compound  system  theory  result
pair of neutral Si and Y atoms in vacuum  lowest electronic state found, positive when Y carries the partial positive charge  scalar-relativistic r2SCAN  dipole moment (0.2 Å apart) 0.24 D; dipole moment (0.25 Å apart) 0.27 D; dipole moment (0.3 Å apart) 0.29 D; dipole moment (0.35 Å apart) 0.82 D; dipole moment (0.4 Å apart) 1.49 D; dipole moment (0.45 Å apart) 1.87 D
an isolated pair of neutral Ag and Hg atoms  lowest electronic state found, positive if the Hg end is positive  scalar-relativistic r2SCAN  dipole moment (0.9 Å apart) 1.26 D; dipole moment (1 Å apart) 0.05 D; dipole moment (1.1 Å apart) -0.56 D; dipole moment (1.2 Å apart) -0.37 D; dipole moment (1.3 Å apart) 1.03 D; dipole moment (1.4 Å apart) 0.18 D
pair of neutral Sn and Ba atoms in vacuum  lowest electronic state found, positive when Ba carries the partial positive charge  scalar-relativistic r2SCAN  dipole moment (0.8 Å apart) -1.27 D; dipole moment (0.9 Å apart) 0.48 D; dipole moment (1 Å apart) 2.03 D; dipole moment (1.1 Å apart) 3.72 D; dipole moment (1.2 Å apart) 5.07 D; dipole moment (1.3 Å apart) 5.97 D
pair of neutral Cd and La atoms in vacuum  lowest electronic state found, positive when La carries the partial positive charge  scalar-relativistic r2SCAN  dipole moment (0.35 Å apart) 0.10 D; dipole moment (0.4 Å apart) 3.59 D; dipole moment (0.45 Å apart) 1.28 D; dipole moment (0.5 Å apart) 0.47 D; dipole moment (0.6 Å apart) -0.24 D; dipole moment (0.7 Å apart) 1.93 D
pair of neutral Ar and Rb atoms in vacuum  lowest electronic state found, positive when Rb carries the partial positive charge  scalar-relativistic r2SCAN  dipole moment (0.2 Å apart) 1.32 D; dipole moment (0.25 Å apart) 0.88 D; dipole moment (0.3 Å apart) 0.55 D; dipole moment (0.35 Å apart) 0.06 D; dipole moment (0.4 Å apart) 0.04 D; dipole moment (0.45 Å apart) 0.40 D
gaseous GeH3I  name: iodogermane  ωB97M-V without VV10//ωB97X-D3(BJ)  dipole moment 1.67 D
pair of neutral Sc and Tc atoms in vacuum  lowest electronic state found, positive when Tc carries the partial positive charge  scalar-relativistic r2SCAN  dipole moment (0.6 Å apart) -4.08 D; dipole moment (0.7 Å apart) -2.83 D; dipole moment (0.8 Å apart) -1.60 D; dipole moment (0.9 Å apart) 0.45 D; dipole moment (1 Å apart) 1.27 D; dipole moment (1.1 Å apart) 1.04 D
gaseous SiEt(NMe2)3  name: tris(dimethylamino)(ethyl)silane  ωB97M-V without VV10//ωB97X-D3(BJ)  dipole moment 0.40 D
gaseous Pr(C2H12B2N)3 (C2H12B2N has SMILES [BH3-][N+]([BH3-])(C)C)  from the crystal with space group P21/c, 4 formula units per primitive cell  rev-vdW-DF2  dipole moment 7.81 D
gaseous IrH(Me-amd)(SiH3)(CO)2  Me-amd: N,N'-dimethylacetamidinate  ωB97X-D3(BJ)  dipole moment 4.65 D
gaseous ZnMeI  -  PBE0-D3(BJ)  dipole moment 2.11 D; HOMO energy -7.55 eV; theoretical HOMO-LUMO gap 6.71 eV; zero-point energy 95.1 kJ/mol; standard entropy at 298 K 308 J/(mol K); harmonic wavenumber of the strongest infrared band 706 cm-1
an isolated pair of neutral Ti and Sn atoms  lowest electronic state found, positive if the Sn end is positive  scalar-relativistic r2SCAN  dipole moment (2 Å apart) -3.03 D; dipole moment (2.2 Å apart) -3.52 D; dipole moment (2.4 Å apart) -2.78 D